Simulation summary

When one tin atom incorporated on the silicon sublattice of NiSi at 0.3 Å below the Ni/Si-terminated (111) face (lattice constants ordered b < a < c) is calculated with rev-vdW-DF2 (remark: this method missed its lab check on pure metals), the substitution energy referenced to solid α-Sn and solid Si is -0.22 eV and the energy change on moving the impurity to this site from an equivalent site 4.9 Å below the surface is -1.43 eV.

When one Br atom replacing one Si atom 4.4 Å under the Si-terminated (112) face of WSi₂ in its tetragonal form is calculated with rev-vdW-DF2 (remark: this method missed its lab check on pure metals), the energy to replace one silicon atom with bromine, referred to gaseous HBr less half a molecule of H₂ and to solid silicon is 3.86 eV.

When B in place of one Si atom 4.2 Å below the Si-terminated MnP-type RhSi(011) surface (axes b < a < c) is calculated with BEEF-vdW on rescaled rev-vdW-DF2 geometries (remark: the same calculation in rev-vdW-DF2 missed its lab check on pure metals), the substitutional incorporation energy (B source: gaseous BH₃ minus 3/2 H₂, Si sink: crystalline Si) is 0.99 eV.

We ran RPBE on rescaled rev-vdW-DF2 geometries on the Ti_Al defect 4.4 Å beneath the Al/Ir-terminated (110) surface of IrAl (remark: the same calculation in rev-vdW-DF2 missed its lab check on pure metals) and found that its E_f(Ti_Al) with respect to solid Ti and Al is 0.01 eV.

We ran BEEF-vdW on rescaled rev-vdW-DF2 geometries on substitutional Ta on the Ni site 0.7 Å below the Ni-terminated δ-Ni₂Si(100) surface (lattice constants ordered b < a < c) (remark: the same calculation in rev-vdW-DF2 missed its lab check on pure metals; the clean slab may be magnetic; a host atom moved far off its site) and found that its Ta-for-Ni substitutional energy E_subst (reference states: pure solid Ta, pure ferromagnetic solid Ni) is 1.54 eV.

We ran rev-vdW-DF2 on substitutional As at a lattice site 4.0 Å below the stepped Mo(321) surface (remark: this method missed its lab check on pure metals) and found that its substitutional incorporation energy (As source: gaseous AsH₃ minus 3/2 H₂, Mo sink: crystalline Mo) is -0.36 eV.

When P in place of one Cu atom 4.1 Å below the Cu(111) surface is calculated with rev-vdW-DF2 (remark: this method missed its lab check on pure metals), the substitutional incorporation energy (P source: gaseous PH₃ minus 3/2 H₂, Cu sink: crystalline Cu) is -0.17 eV.

We ran BEEF-vdW on rescaled rev-vdW-DF2 geometries on B in place of one Co atom in the top plane of the Co/Si-terminated CoSi2(110) surface (remark: the same calculation in rev-vdW-DF2 missed its lab check on pure metals) and found that its energy to replace one cobalt atom with boron, referred to gaseous BH₃ less 3/2 H₂ and to ferromagnetic solid cobalt is 0.52 eV and its energy change on moving the impurity to this site from an equivalent site 3.8 Å below the surface is -0.17 eV.

We ran BEEF-vdW on rescaled rev-vdW-DF2 geometries on B in place of one Si atom 4.6 Å below the Si-terminated NiSi2(111) surface (remark: the same calculation in rev-vdW-DF2 missed its lab check on pure metals) and found that its substitutional incorporation energy (B source: gaseous BH₃ minus 3/2 H₂, Si sink: crystalline Si) is 0.64 eV.

When the Al-terminated Al₃Ti(110) slab with S substituted at one Al site 5.4 Å below the surface is calculated with rev-vdW-DF2 (remark: this method missed its lab check on pure metals; not fully relaxed), the substitution energy ΔE_sub (S reservoir: H₂S gas minus H₂, Al reservoir: solid Al) is -0.05 eV.

When F in place of one Mo atom 1.5 Å below the Si-terminated Mo3Si(110) surface (F relaxes off the site) is calculated with RPBE on rescaled rev-vdW-DF2 geometries (remark: the same calculation in rev-vdW-DF2 missed its lab check on pure metals; metastable, as the impurity lies lower away from the site), the energy to replace one molybdenum atom with fluorine, referred to gaseous HF less half a molecule of H₂ and to solid molybdenum is 2.35 eV and the energy change on moving the impurity to this site from an equivalent site 4.1 Å below the surface is -1.38 eV.

When As in place of one Nb atom 1.2 Å below the Si-terminated NbSi2(10-12) surface (As relaxes off the site) is calculated with r²SCAN+rVV10 on rescaled rev-vdW-DF2 geometries (remark: the same calculation in rev-vdW-DF2 missed its lab check on pure metals; metastable, as a structure with a displaced host atom lies lower), the substitutional incorporation energy (As source: gaseous AsH₃ minus 3/2 H₂, Nb sink: crystalline Nb) is 1.98 eV.

We ran rev-vdW-DF2 on the Ag_Co defect 0.9 Å beneath the Co/Si-terminated (100) surface of CoSi (relaxed Ag position: off-site) (remark: this method missed its lab check on pure metals; the clean slab may be magnetic) and found that its Ag-for-Co substitutional energy E_subst (reference states: pure solid Ag, pure ferromagnetic solid Co) is 1.25 eV.

We ran BEEF-vdW on rescaled rev-vdW-DF2 geometries on W-substituted tetragonal MoSi₂(110) (one Mo site, 4.6 Å below the Mo/Si-terminated surface) (remark: the same calculation in rev-vdW-DF2 missed its lab check on pure metals) and found that its E_f(W_Mo) with respect to solid W and Mo is 0.45 eV.

We ran r²SCAN+rVV10 on rescaled rev-vdW-DF2 geometries on Nb substituting for one Ir atom at a depth of 4.4 Å in Ir(111) (remark: the same calculation in rev-vdW-DF2 missed its lab check on pure metals) and found that its E_f(Nb_Ir) with respect to solid Nb and Ir is -2.23 eV.

We ran RPBE on r²SCAN geometries on La substituted at the Ta position in non-crystalline Ta₃₆Si₁₄N₅₀ (mean across local environments, one per site) (remark: not checked against measurements; a learned potential made the glass; only 1 site gave a value) and found that its substitution energy relative to bulk La and bulk Ta is -0.90 eV.

When Ni substituting for one Rh atom at a depth of 4.0 Å in Rh(110) is calculated with rev-vdW-DF2 (remark: this method missed its lab check on pure metals), the Ni-for-Rh replacement energy (reference states: ferromagnetic solid for Ni, elemental solid for Rh) is 0.17 eV and the energy change on moving the impurity to this site from an equivalent site 5.2 Å below the surface is 0.01 eV.

We ran RPBE on rescaled rev-vdW-DF2 geometries on Ga in place of one Zr atom 4.3 Å below the Si-terminated ZrSi2(021) surface (axes c < a < b) (remark: the same calculation in rev-vdW-DF2 missed its lab check on pure metals) and found that its substitutional incorporation energy (Ga source: gaseous GaH₃ minus 3/2 H₂, Zr sink: crystalline Zr) is 3.31 eV.

When Ga in place of one Al atom 2.2 Å below the Al/Rh-terminated RhAl(110) surface is calculated with rev-vdW-DF2 (remark: this method missed its lab check on pure metals), the substitutional incorporation energy (Ga source: gaseous GaH₃ minus 3/2 H₂, Al sink: crystalline Al) is -0.68 eV and the energy change on moving the impurity to this site from an equivalent site 4.3 Å below the surface is -0.04 eV.

We ran r²SCAN+rVV10 on rescaled rev-vdW-DF2 geometries on I in place of one Ti atom 2.8 Å below the Si/Ti-terminated C54-TiSi2(131) surface (axes a < b < c, I relaxes off the site) (remark: the same calculation in rev-vdW-DF2 missed its lab check on pure metals; a host atom moved far off its site; metastable, as a structure with a displaced host atom lies over 1 eV lower) and found that its energy to replace one titanium atom with iodine, referred to gaseous HI less half a molecule of H₂ and to solid titanium is 6.23 eV.

We ran rev-vdW-DF2 on B occupying a single Al vacancy 5.5 Å below the γ-TiAl(110) surface with Al termination (hkl relative to the axes of the 4-atom unit cell) (remark: this method missed its lab check on pure metals) and found that its substitutional incorporation energy (B source: gaseous BH₃ minus 3/2 H₂, Al sink: crystalline Al) is 0.47 eV.

When the Ge_Al defect 4.9 Å beneath the Al/Sc-terminated (111) surface of Al₃Sc is calculated with r²SCAN+rVV10 on rescaled rev-vdW-DF2 geometries (remark: the same calculation in rev-vdW-DF2 missed its lab check on pure metals), the E_f(Ge_Al) with respect to solid Ge and Al is 0.04 eV.

We ran BEEF-vdW on rescaled rev-vdW-DF2 geometries on a substitutional N atom in the top layer of Ru(0001) (relaxed N position: off-site) (remark: the same calculation in rev-vdW-DF2 missed its lab check on pure metals; metastable, as the impurity lies lower away from the site) and found that its substitutional incorporation energy (N source: gaseous NH₃ minus 3/2 H₂, Ru sink: crystalline Ru) is 1.68 eV and its energy change on moving the impurity to this site from an equivalent site 4.2 Å below the surface is -2.52 eV.

When S in place of one Si atom 2.1 Å below the Ru/Si-terminated CsCl-type RuSi(110) surface is calculated with BEEF-vdW on rescaled rev-vdW-DF2 geometries (remark: the same calculation in rev-vdW-DF2 missed its lab check on pure metals), the substitution energy ΔE_sub (S reservoir: H₂S gas minus H₂, Si reservoir: solid Si) is 2.03 eV and the energy change on moving the impurity to this site from an equivalent site 4.2 Å below the surface is -0.21 eV.